NbGaSi (niobium gallium silicide) (Cmcm), (010) face | DFT (r2SCAN) (remark: on (010), next to Nb) | r2SCAN H2(g) dissociative chemisorption barrier 0.34 eV | E_a(H2* dissociation, r2SCAN) 0.48 eV | r2SCAN transition-state energy for H2 dissociation 0.34 eV
Tl2Hf4N3 (thallium hafnium nitride) (P-3m1), (0001) face | DFT (r2SCAN) (remark: on (0001), next to Tl) | r2SCAN H2(g) dissociative chemisorption barrier 1.12 eV | r2SCAN transition-state energy for H2 dissociation 1.12 eV | final-state energy for H2 dissociation onto adjacent sites (r2SCAN) 0.60 eV